Computed values

Formula & Case & Method & Remark & Energy relative to the polar Pca21 phase [meV per formula unit] \\
\hline
Ga-doped tetragonal (P42/nmc) ZrO$_2$ with Ga on 6.25% of cation sites and compensating vacancies on 1.56% of O sites & stress-free, one quasi-random Zr30Ga2O63 cell & DFT-LDA & the same calculation in r2SCAN+rVV10 missed its lab check & -19.9 \\
barium-doped ZrO$_2$, monoclinic P21/c polymorph, 3.12% cation-site substitution, 1.56% of O sites vacant as compensation & stress-free, one quasi-random Zr31BaO63 cell & r2SCAN+rVV10 & not checked against measurements & -20.3 \\
vacancy-compensated antipolar Pbca-Hf$_{0.5}$Zr$_{0.5}$O$_2$ (3.12 cation% Ga, 3.12 cation% Sc, 1.56% of O sites vacant) & stress-free, one quasi-random Hf15Zr15GaScO63 cell & r2SCAN meta-GGA & not checked against measurements & -9.6 \\
tetragonal (P42/nmc) Hf$_{0.25}$Zr$_{0.75}$O$_2$ doped with 3.12 at.% Ce (cation basis) & stress-free, one quasi-random Zr24Hf7CeO64 cell & DFT (PBEsol) & the same calculation in r2SCAN+rVV10 missed its lab check & 30.1 \\
centrosymmetric orthorhombic (Pbcn) HfO$_2$ with Ga dopants on 12.5% and Nb dopants on 12.5% of the metal sites & stress-free, one quasi-random Hf24Ga4Nb4O64 cell & r2SCAN+rVV10 & not checked against measurements & 4.9 \\
ytterbium-doped Hf$_{0.5}$Zr$_{0.5}$O$_2$, monoclinic P21/c polymorph, 12.5% cation-site substitution, 3.12% of O sites vacant as compensation & stress-free, one quasi-random Hf14Zr14Yb4O62 cell & HSE06 on r2SCAN+rVV10 geometries & not checked against measurements & -45.4 \\
monoclinic HfO$_2$ (P21/c) alloyed with Si at 6.25% of the metal sites & stress-free, one quasi-random Hf30Si2O64 cell & r2SCAN+rVV10 & not checked against measurements & -41.4 \\
iron-doped ZrO$_2$, monoclinic P21/c polymorph, 18.8% cation-site substitution, 4.69% of O sites vacant as compensation & stress-free, one quasi-random Zr26Fe6O61 cell & HSE06 on r2SCAN+rVV10 geometries & not checked against measurements; an electronic state is unsure & -82.3 \\
(Gd, Nb) co-doped monoclinic Hf$_{0.5}$Zr$_{0.5}$O$_2$ (P21/c) with 12.5% Gd and 12.5% Nb on the cation sites & stress-free, one quasi-random Hf12Zr12Gd4Nb4O64 cell & HSE06 on r2SCAN+rVV10 geometries & not checked against measurements & -37.0 \\
centrosymmetric orthorhombic (Pbcn) HfO$_2$ with La dopants on 6.25% and Nb dopants on 6.25% of the metal sites & stress-free, one quasi-random Hf28La2Nb2O64 cell & DFT (PBEsol) & not checked against measurements & 48.8 \\
tetragonal (P42/nmc) Hf$_{0.25}$Zr$_{0.75}$O$_2$ doped with 6.25 at.% Ce (cation basis) & stress-free, one quasi-random Zr23Hf7Ce2O64 cell & DFT-LDA & the same calculation in r2SCAN+rVV10 missed its lab check & 8.5 \\
non-polar orthorhombic (Pbcn) Hf0.5Zr0.5O2 with Sn on 6.25% of the cation sites and uncompensated vacancies on 1.56% of the O sites & stress-free, one quasi-random Hf15Zr15Sn2O63 cell & r2SCAN+rVV10 & not checked against measurements & 74.2 \\